Simulation summary

Task: estimate the DD-RSH-CAM result for a Re atom occupying an As lattice site (Re_{As}) in monoclinic As2Se3 [P2_1/c] (occupying 4e with 3 Se neighbours at an average 2.43 Å) (remark: a lower state may be missing; spin-orbit coupling matters here, and is left out; less sure for a partly filled d or f shell).
Answer: (0/+1) defect level above the top of the valence band 0.99 eV, (0/+1) defect level below the bottom of the conduction band 1.17 eV, (−1/0) defect level above the top of the valence band 1.35 eV and (−1/0) defect level below the bottom of the conduction band 0.81 eV

Task: estimate the PBEsol on HSE06 geometries result for a vanadium atom occupying a Si lattice site adjacent to a Si monovacancy in 4H-CSi [P6_3mc] (4H polytype, charge -2, spin 1/2, on the hexagonal site of Si and the quasi-cubic site of Si, about C1 symmetry, nucleus: C with 4 Si at 1.87 to 1.91 Å, 2.93 Å from the atom with the most spin) (remark: the ground state is unsure).
Answer: A_iso(¹³C) 10.2 MHz, ¹³C anisotropic hyperfine parameter b (A∥ = a + 2b) 2.77 MHz and integrated spin magnetization in the atom's Voronoi volume 0.026 electrons

Q: What does r²SCAN+rVV10 give for a vacuum-separated Hf0.5Zr0.5O2 (110) slab containing 8 cation layers and constructed from the monoclinic structure (space group P21/c) (ordering: alternating Hf/Zr planes, added O (as peroxide): 1 per face per cell, cell area: 38 Å²) (remark: not checked against measurements)?
A: The surface stress along the 5.27 Å cell edge (tensile positive) is -1.40 N/m, the transverse surface stress (90° to the 5.27 Å cell axis, tensile > 0) is 2.87 N/m and the magnitude of the surface stress f_xy (x along the 5.27 Å cell edge) is 1.88 N/m.

Q: What does TASK on r²SCAN geometries give for Si3Ge (P-4m2) with Tl on 6.25% of the Ge sites (7.5×10²⁰ cm⁻³) (ordered alloy, periodic array of neutral dopants, at the undoped r2SCAN lattice, no spin-orbit coupling) (remark: the same calculation in HSE06 missed its lab check)?
A: The calculated hole-induced band gap change in the pristine host (jellium model, equal carrier density) is 0.017 eV, the Drude effective mass of the pure host with as many valence-band holes on a homogeneous negative background is 0.316 m0 and the unscreened free-carrier plasma energy of the dopant-free host under p-type jellium doping to the same carrier concentration is 1.81 eV.

Task: estimate the harmonic transition-state theory on optB88-vdW//rev-vdW-DF2 result for the Hf(HF)NF2* fragmentation step giving HfNF2* + HF* on a HfN(100) slab with an Hf/N mixed termination (remark: the same calculation in rev-vdW-DF2 missed its lab check on barriers; a reactant or product has no intact minimum).
Answer: log10 of the forward rate coefficient in s⁻¹ at 200 °C 7.1, log10 of the forward rate coefficient in s⁻¹ at 300 °C 8.2 and log10 of the forward rate coefficient in s⁻¹ at 400 °C 8.9

Q: What does rev-vdW-DF2 on r²SCAN+rVV10 geometries give for one CH4 molecule in GeSe2 glass (lowest-energy interstitial site of one cell, centre 1.9 Å from the nearest pristine host atom, shortest contact with the host H···Se 2.99 Å) (remark: not checked against measurements; a learned potential made the glass; counted from a lower form of the glass)?
A: The E(host + dissolved gas) − E(host) − E(free gas) is -0.24 eV.

Task: estimate the r²SCAN-D4/SMD//B3LYP-D4 result for OH⁻-induced Ge–O bond breaking in the oxidized-SiGe model compound Ge(OH)3-OSiH3 in water (1 additional explicit water molecule(s), etchant 1 mol/L, associative pathway) (remark: this method missed its lab check; with so few waters the barrier may be far off).
Answer: effective activation Gibbs energy at 25 °C (maximum rise above the lowest preceding minimum, reactants included) 27.7 kJ/mol and per-bond log10 TST rate (rate in s⁻¹) for 1 M etchant at T = 25 °C 7.9

Q: What does rev-vdW-DF2 give for the reaction Ta((CH3)3CN)(N(CH3)2)3(NH)* → Ta((CH3)3CN)(N(CH3)2)2(NH)* + N(CH3)2* on N-terminated ε-TaN(10-11) (remark: this method missed its lab check)?
A: The intrinsic activation energy of the surface step, from the adsorbed reactant is 0.72 eV.

Task: estimate the r2SCAN result for an In atom (bonded to 5 O; 3.62 Å from the defect) at an O vacancy (charge 0; the missing O was bonded to 1 In, 1 Ga and 1 Zn; nearest metals Zn at 1.5 Å, Ga at 1.7 Å, In at 2.5 Å, In at 3.1 Å and Ga at 3.4 Å) in amorphous In-Ga-Zn oxide (In:Ga:Zn = 3:2:1) (remark: such values missed their lab check, which had only other elements; a learned potential made the glass).
Answer: ¹¹⁵In quadrupolar coupling constant C_Q 196 MHz and quadrupolar asymmetry 0.61

Task: estimate the DD-RSH-CAM result for Zn on Dy's site in Dy2O3 [Ia-3] (on the 8a site with 6 O neighbours at a mean 2.28 Å) (remark: this charge state isn't settled).
Answer: shortest Zn–O bond length, q = +1 1.96 angstrom, Zn dopant offset from the lattice site at q = +1 0.48 angstrom, shortest Zn–O bond length, q = -1 2.20 angstrom, Zn dopant offset from the lattice site at q = -1 0.05 angstrom, shortest Zn–O bond length, q = -3 2.36 angstrom and Zn dopant offset from the lattice site at q = -3 1.10 angstrom

Task: estimate the HSE06 result for Ca on Ga's site next to F on O's site in beta-Ga2O3 [C2/m] (in its lowest form at each charge) (remark: the supercell may bias an open shell's anisotropy; not checked against measurements).
Answer: algebraically smallest eigenvalue of P_ij, the elastic dipole tensor, in the +1 charge state with E_F at the valence-band edge (positive if the crystal expands) 12.6 eV, middle eigenvalue of the elastic dipole tensor, charge state +1, E_F at the valence band maximum (positive for lattice expansion) 17.1 eV and largest principal value of the elastic dipole tensor in charge state +1 with the Fermi level at the VBM (positive for lattice expansion) 18.2 eV

Task: estimate the HSE06 ΔSCF on r²SCAN geometries result for the Mg–Nb complex (Mg_{Hf}–Nb_{Hf}) in monoclinic HfO2 [P2_1/c] (charge -1, atom: Nb with 7 O at 1.87 to 2.27 Å, part of the defect) (remark: such values missed their lab check, which had only other elements).
Answer: Nb 3d core-level shift with respect to Nb_Hf in the +1 charge state -0.62 eV

Q: What does PBEsol give for tetragonal Hf0.5Zr0.5O2 (P42/nmc) doped with nitrogen on 3.12% of the anion sites, charge-balanced by oxygen vacancies on 1.56% of the O sites (polar-phase (001) in-plane lattice, ε_∥ = 0%, this phase in its lowest-energy epitaxial orientation, single quasirandom Hf16Zr16O61N2 supercell) (remark: not checked against measurements)?
A: The longest pseudocubic lattice parameter is 5.239 angstrom.

Q: What does r²SCAN on HSE06 geometries give for B on Al's site next to Ca on Al's site in wurtzite AlN [P63mc] (charge +1, spin 1, about C1 symmetry, nucleus: N with 3 Al at 1.90 to 1.92 Å and 1 Ca at 2.25 Å, 3.15 Å from the atom with the most spin)?
A: The quadrupolar coupling constant C_Q for nitrogen-14 is 4.67 MHz and the integrated spin magnetization in the atom's Voronoi volume is 0.685 electrons.

Q: What does r2SCAN give for the Cl-O complex (off-center substitutional Cl at the Ru site, interstitial O) in Ru [P6_3/mmc] (supercell of 96 sites, d(Cl–O) = 2.18 Å, no host neighbors in common, CN(Cl–Ru) = 3, CN(O–Ru) = 3)?
A: The change in total relaxation volume on association of the two defects is -2.1 Å³, the maximum displacement d_max of the host atoms is 0.16 angstrom, the Bader charge on Cl is -0.38 e, the minimum Cl-Ru distance is 2.20 angstrom, the off-center displacement of Cl is 0.81 angstrom and the Bader charge on O is -0.89 e.

Q: What does PBEsol + spin-orbit coupling + Landauer transport give for W at the Σ3 (111)[1-10] symmetric tilt grain boundary (coherent twin) in fcc Ir (substituting for Ir, 1.3 solute atoms per nm²) (remark: the same calculation in r2SCAN missed its lab check on pure metals' clean boundaries; may not be converged)?
A: The segregation-induced change in GB specific resistance is 0.069 fΩ m², the areal resistance is 0.207 fΩ m², the average probability of electron reflection is 27.3 % and the specific Landauer conductance (per unit area) is 1.319 ×10¹⁵ S/m².

Q: What does PBEsol ΔSCF on r²SCAN+rVV10 geometries give for a surface O atom (bonded to 2 Zr, and to O of the adsorbate; 0.3 Å below the adsorbate-free surface's top heavy atom) beside adsorbed atomic O on hydroxylated monoclinic ZrO2(-111), with 4.5 bridging OH per nm² (coverage 0.75 per nm²) (remark: its lab check passed, but had no case like this; a bond of the surface opens; less sure, as electrons probably drifted into a level that the hole pulls down)?
A: The E_B(O 1s) (adsorbate-free surface E_vac = 0, calibrated to one experimental line) is 536.69 eV and the O 1s core-level shift with respect to the substrate line is 1.86 eV.

Task: estimate the r2SCAN result for an O atom (bonded to 2 In and 1 Ga; 2.95 Å from the defect) at an O vacancy (charge +2; the missing O was bonded to 2 In and 2 Zn; nearest metals Zn at 2.2 Å, In at 2.2 Å, Zn at 2.6 Å, In at 2.6 Å and Ga at 3.3 Å) in amorphous In-Ga-Zn-O (In:Ga:Zn = 5:1:6) (remark: such values missed their lab check; a learned potential made the glass).
Answer: ¹⁷O QCC (C_Q) 5.02 MHz and quadrupolar asymmetry 0.16

Q: What does rev-vdW-DF2 give for ZrF2 adsorbed on Al-terminated D023-ZrAl3(110)?
A: The shortest Zr-Al distance (adsorbate Zr, surface Al) is 2.85 angstrom, the shortest F-Al distance (adsorbate F, surface Al) is 1.91 angstrom and the largest Zr-F bond length inside the adsorbate is 2.10 angstrom.

Task: estimate the r²SCAN with a full core hole result for an O atom (neighbours Ga at 1.82 Å (which has 4 O), Ga at 1.86 Å (3 O), Zn at 1.95 Å (3 O); 2.93 Å from the defect) at an O vacancy (charge 0; the missing O was bonded to 3 Ga; nearest metals Ga at 1.4 Å, Ga at 1.6 Å, Ga at 2.6 Å, Ga at 3.3 Å and Ga at 3.3 Å) in amorphous oxide of Ga and Zn in the atomic ratio 5:1 (1 eV broadening applied, energy calibrant: measured ZnO peak) (remark: not checked against measurements; a learned potential made the glass; includes a lasting rearrangement of the glass).
Answer: O K-edge absorption cross section at the 1st of 3 peaks 1.01 Mb, O K-edge XANES peak height (absolute cross section, 2nd of 3 peaks) 1.05 Mb and O K-edge absorption cross section at the 3rd of 3 peaks 0.58 Mb

Q: What does ωB97M(2) with measured sublimation enthalpies give for the reaction Co(iPr-amd)2(g) + 7/18 (CH3)2NNH2(g) → Co(s) + 17/9 HiPr-amd(g) + 7/18 CH3NCH2(g) + 5/18 CH3CN(g) + 1/3 HCN(g) (HiPr-amd: N,N'-diisopropylacetamidine, iPr-amd: N,N'-diisopropylacetamidinate) (remark: the same calculation in ωB97M-V missed its lab check)?
A: The heat of reaction at 298 K (ΔH) is -0.11 eV.

Task: estimate the HSE06-D3(BJ)//r²SCAN+rVV10 result for the etch step (*O)2SiF2 + Cl2(g) → (*O)SiClF2 + *OCl (Cl2 breaking the Si-O back bond; once the site has reacted with 1 HF) on α-quartz SiO2(10-10) with a vicinal silanol density of 7.6 nm⁻² (1.31 nm² supercell) (remark: r2SCAN+rVV10 missed its lab check on barriers; a lower path may exist).
Answer: intrinsic activation barrier (referenced to the adsorbed reactants) 3.39 eV, ΔE_TS vs. isolated reactants 3.06 eV, reverse barrier 0.96 eV and overall activation barrier ΔE‡ (largest uphill difference between any state and a subsequent one) 3.39 eV

Task: estimate the PBE0-D3(BJ)//ωB97X-D3(BJ) result for the homogeneous gas-phase protolytic reaction between SiH2Cl2 and H2 producing SiH3Cl and HCl (remark: the same calculation in ωB97M-V missed its lab check on activation energies).
Answer: 298 K activation enthalpy for the singlet channel measured from the separated-reactant asymptote 198.7 kJ/mol

Q: What does r²SCAN molecular dynamics give for the O knock-on in GaInO4Zn (layered, Ga/Zn ordering, b < a < c, PKA with 2 Ga and 2 Zn nearest neighbours, 182 atoms at 0 K, fired in the [0.08 1 0.03] direction, 40° from the closest bond, track passing 0.6 Å from the O atom 3.2 Å ahead, one simulation of a 17.2 eV kick) (remark: may be off, as a trajectory didn't conserve energy well; may depend on the k-points and the cell's size)?
A: The PE at 3.12 fs, referenced to the perfect lattice is 1.39 eV, the PE at 3.91 fs, referenced to the perfect lattice is 2.16 eV, the PE at 5.5 fs, referenced to the perfect lattice is 4.04 eV, the PE at 8.91 fs, referenced to the perfect lattice is 5.63 eV, the PE at 12.76 fs, referenced to the perfect lattice is 5.06 eV and the PE at 18.79 fs, referenced to the perfect lattice is 8.33 eV.

Task: estimate the r2SCAN result for a freestanding [2-1-10]-oriented nanowire, 0.59 nm in diameter, of Si2Ta [P6_222] (9 atoms/cell, cell formula Ta3Si6) (remark: not checked against measurements; partly reconstructed from the ideal cut).
Answer: energy per atom relative to the bulk crystal at 0 K 1.306 eV atom⁻¹ and surface excess energy based on nominal area at 0 K 2.13 J/m2

Q: What does HSE06 on r²SCAN geometries give for a Ga atom (bonded to 4 O; to 5 O without the defect; 2.59 Å from the defect) at an O vacancy (charge 0; the missing O was bonded to 3 Ga; nearest metals Ga at 1.9 Å, Ga at 2.2 Å, Ga at 2.4 Å, Ga at 2.6 Å and Ga at 3.9 Å) in amorphous oxide of In and Ga in the atomic ratio 1:5 (remark: such values missed their lab check; a learned potential made the glass; the sign means little, as η is near 1)?
A: The quadrupole interaction constant C_Q of the ⁷¹Ga nucleus is 23.9 MHz.

Task: estimate the RPBE on r²SCAN geometries result for Re diffusion by exchange with a vacancy in Si2Ti [Cmcm] (substituting for Ti, with an Ti vacancy partner, cell setting a < c < b) (remark: the same calculation in r2SCAN missed its lab check; an upper bound).
Answer: activation energy for diffusion with a frozen-in vacancy concentration 4.12 eV

Q: What does PBE0-D3(BJ)/SMD//B3LYP-D4 give for cleavage of the Si-N bond in Si(NH2)2(OH)-NHSiH3, a cluster model of silicon nitride, by NH2OH via its O atom, in water (3 extra explicit H2O, [etchant] = 1 M, second alternative to the lowest path found, associative) (remark: this method missed its lab check; rough, as a constrained structure stands in for a saddle; ωB97M-V's Si-N barriers are far below those from measured etch rates)?
A: The effective activation Gibbs energy at 25 °C (maximum rise above the lowest preceding minimum, reactants included) is 68.4 kJ/mol.

Task: estimate the LDA result for the zinc-blende phase of Al0.75Sc0.25N in which calcium substitutes for 4.17% of the cations and oxygen for 4.17% of the anions (fully relaxed, single Al34Sc12Ca2N46O2 SQS) (remark: not checked against measurements).
Answer: ΔE relative to wurtzite 112.9 meV per formula unit

Task: estimate the PBEsol + Kubo-Greenwood result for chlorine atoms randomly occupying molybdenum lattice sites in Mo [Im-3m] (mean over directions with stationary atoms, 12.0 defects for every 100 sites of the host lattice) (remark: many defects may have changed form on relaxing).
Answer: residual resistivity ρ_0 88.1 μΩ-cm and ρ_res/c (c = defect concentration) 7.3 μΩ cm per % of sites

Q: What does r²SCAN+rVV10 give for an Au atom occupying a Mo lattice site (Au_{Mo}) in alpha-MoO3?
A: The shortest Au–O bond length, q = +1 is 1.92 angstrom, the Au dopant offset from the lattice site at q = +1 is 0.51 angstrom, the shortest Au–O bond length, q = 0 is 1.93 angstrom, the Au dopant offset from the lattice site at q = 0 is 0.47 angstrom, the shortest Au–O bond length, q = -1 is 1.92 angstrom and the Au dopant offset from the lattice site at q = -1 is 0.31 angstrom.

Task: estimate the r2SCAN result for Mn replacing Ni at a (101) twin boundary in NiSi (MnP-type) (solute coverage 1.98 atoms/nm²) (remark: a lower structure may exist; the solute's site lies off the boundary plane).
Answer: shortest Mn–Si interatomic distance 2.38 angstrom, shortest Mn–Ni interatomic distance 2.56 angstrom, Bader partial charge on the Mn solute 0.63 e, grain boundary expansion relative to the clean boundary, measured along the boundary normal 0.12 angstrom and Mn solute magnetic moment 3.35 μB